Computed values

Q: What does r²SCAN on r²SCAN+rVV10 geometries give for the reaction Si-O + HCl → Si-Cl + H-O of one molecule with one Si-O bond in Si4O5N2 in the amorphous state (lowest value found among bonds of this type) (remark: barely checked against measurements; a learned potential made the glass; probably about 0.2 eV too low, to judge by coupled cluster on molecules)?
A: The ΔE‡ (relative to the separated gas molecule and glass) is 0.34 eV.

Task: estimate the r²SCAN on r²SCAN+rVV10 geometries result for the reaction Si-H + H2S → Si-SH + H2 of one molecule with one Si-H bond in H12Si108 model of a-Si:H with 10% H (3-bond average, typical sites) (remark: barely checked against measurements; a learned potential made the glass; some cells of the glass have a lower form; probably about 0.2 eV too low, to judge by coupled cluster on molecules).
Answer: ΔE‡ (relative to the separated gas molecule and glass) 2.19 eV

Task: estimate the rev-vdW-DF2 on r²SCAN+rVV10 geometries result for the reaction Zn-O + NH3 → Zn-NH2 + H-O of one molecule with one Zn-O bond in amorphous ZnSnO3 (at one 2.1 Å bond picked as typical, with the attacked Zn bonded to 6 O, and the leaving O to 3 Zn and 1 Sn at angles of 89°, 107° and 148° to the bond) (remark: barely checked against measurements; a learned potential made the glass; other bonds change too; probably about 0.2 eV too low, to judge by coupled cluster on molecules; the search is unsure in glasses with a metal; the energy may include a settling of the glass).
Answer: ΔE‡ (relative to the separated gas molecule and glass) 1.91 eV

Q: What does PBE0-D3(BJ) on r²SCAN+rVV10 geometries give for the reaction Al-O + H2 → Al-H + H-O of one molecule with one Al-O bond in HfAl2O5 in the amorphous state (local geometry of one bond selected for a low transition state: length 1.8 Å, Al–O–Al angles involving it 120° and 131°, 4 O nearest neighbours at the attacked Al, 3 Al at the leaving O) (remark: barely checked against measurements; a learned potential made the glass; other bonds change too; probably about 0.2 eV too low, to judge by coupled cluster on molecules; the search is unsure in glasses with a metal; includes a lasting rearrangement of the glass)?
A: The ΔE‡ (relative to the separated gas molecule and glass) is 0.63 eV.

Q: What does HSE06-D3(BJ)//r²SCAN+rVV10 with a ωB97M-V cluster correction give for the etch step (*N)2(*NH)Si(OH) + HCl(g) → (*N)2(*NH)SiCl + H2O(g) (HCl replacing OH) on β-Si3N4(0001) with NH2 and NH coverages of 6.0 and 6.0 nm⁻² (lateral cell size: 1.50 nm²) (remark: r2SCAN+rVV10 missed its lab check on barriers; a higher saddle may lie on the way)?
A: The barrier height relative to the separated reactants is 1.50 eV and the E(TS) − E(adsorbed products) is 1.65 eV.

Q: What does HSE06-D3(BJ)//r²SCAN+rVV10 give for the reaction H(g) + NH2* → NH* + H2(g) (abstraction by a radical) at a surface Si atom on 2×1-reconstructed 3C-SiC(001) surface, otherwise fully H-terminated (H bonded to a neighbouring Si, A = 1.52 nm² per cell) (remark: r2SCAN+rVV10 missed its lab check on barriers)?
A: The transition state energy with respect to the isolated reactants is 0.48 eV and the reverse activation barrier measured from the adsorbed final state is 0.47 eV.

Task: estimate the rev-vdW-DF2 on r²SCAN+rVV10 geometries result for the reaction Si-O + H2S → Si-SH + H-O of one molecule with one Si-O bond in amorphous organosilicate dielectric (SiCOH) with a CH2 bridge fraction of 0.25 (model composition Si32C16O48H32) (for one representative 1.62 Å Si–O bond, attacked Si coordinated by 3 O and 1 C, leaving O by 2 Si, Si–O–Si angle 133°) (remark: barely checked against measurements; the glass is a bond-switching model; probably about 0.2 eV too low, to judge by coupled cluster on molecules; the attacked bond doesn't fully break).
Answer: ΔE‡ (relative to the separated gas molecule and glass) 2.12 eV and ΔE‡ relative to the molecule's lowest minimum beside the bond 2.70 eV

Task: estimate the rev-vdW-DF2 on r²SCAN+rVV10 geometries result for the reaction W-O + HBr → W-Br + H-O of one molecule with one W-O bond in WO3 in the amorphous state (2-bond average, typical sites) (remark: barely checked against measurements; a learned potential made the glass; its cells are open ones, with large voids; probably about 0.2 eV too low, to judge by coupled cluster on molecules; the search is unsure in glasses with a metal; many such bonds gave no path; at some sites the attacked bond doesn't fully break).
Answer: ΔE‡ (relative to the separated gas molecule and glass) 0.43 eV

Q: What does r²SCAN+rVV10 give for the reaction B-N + CH3OH → B-OCH3 + H-N of one molecule with one B-N bond in amorphous SiBCN with 8% H (modelled as Si28B24N54C8H10) (at one 1.43 Å bond picked as typical, with the attacked B bonded to 2 N and 1 C, and the leaving N to 2 B and 1 Si at angles of 107° and 120° to the bond) (remark: barely checked against measurements; the glass is a bond-switching model; other bonds change too; this glass's gap and easiest reactions may be those of defects; probably about 0.2 eV too low, to judge by coupled cluster on molecules; the highest of 2 saddles; the H passes by way of another atom; the attacked bond doesn't fully break)?
A: The ΔE‡ (relative to the separated gas molecule and glass) is 0.84 eV and the ΔE‡ relative to the molecule's lowest minimum beside the bond is 1.80 eV.

Task: estimate the PBE0-D3(BJ) on r²SCAN+rVV10 geometries result for the reaction C=C + HBr → C(Br)-CH of one molecule with one C=C bond in a-C:H with a hydrogen content of 36 at.% (simulation cell C96H54) (at one 1.34 Å bond picked as typical, with the attacked C bonded to 1 H and 2 C, and the double bond's other C to 3 C at angles of 113° and 127° to the bond) (remark: barely checked against measurements; the glass is a bond-switching model; probably about 0.2 eV too low, to judge by coupled cluster on molecules; the highest of 2 saddles).
Answer: ΔE‡ (relative to the separated gas molecule and glass) 1.71 eV

Task: estimate the PBE0-D3(BJ) on r²SCAN+rVV10 geometries result for the reaction Si-O + H2 → Si-H + H-O of one molecule with one Si-O bond in Zn2SiO4 in the amorphous state (attack on Si in one SiO4 unit, breaking a representative 1.68 Å bond to O with 1 Si and 3 Zn neighbors at 87°, 108° and 108° to that bond) (remark: barely checked against measurements; a learned potential made the glass; other bonds change too; probably about 0.2 eV too low, to judge by coupled cluster on molecules; the search is unsure in glasses with a metal; reducing the cations instead may be far more favourable; the highest of 2 saddles).
Answer: ΔE‡ (relative to the separated gas molecule and glass) 2.32 eV and ΔE‡ relative to the molecule's lowest minimum beside the bond 2.29 eV

Task: estimate the r²SCAN+rVV10 result for the reaction O-H* + AlMe3 → O-AlMe2* + CH4 (first ligand exchange) on hydroxylated monoclinic HfO2(-111) with 2.3 terminal OH, 2.3 bridging OH and 2.3 H2O per nm² (1.31 nm² simulation cell) (remark: this method missed its lab check on barriers).
Answer: transition state energy with respect to the isolated reactants -1.14 eV and reverse activation barrier measured from the adsorbed final state 2.21 eV